DFT results

1. ferrous orthotitanate (Fe2TiO4) [No. 227], ion: H, by: interstitial, directions: 3: a learned potential (on structures that it relaxed and DFT didn't) MLIP hydrogen interstitial migration energy for three-dimensional diffusion 0.11 eV